Calculated properties

When a neutral In vacancy defect in In$_2$CuO$_4$ [I4$_1$/amd, no. 141] (28-atom supercell) is calculated with DFT (PBEsol), the density of states within about 0.4 eV of the Fermi level is 0.574 states/eV per atom, the spin polarisation near the Fermi level is -68.93 %, the net spin moment of the cell is 7 μB and the largest spin moment on one atom is 0.760 μB.

When a neutral Al vacancy defect (site 1 of 4) in Al$_8$C$_3$Si$_3$ [P$\bar{1}$, no. 2] (28-atom supercell) is calculated with PBEsol+D3, the density of states within about 0.4 eV of the Fermi level is 0.216 states/eV per atom.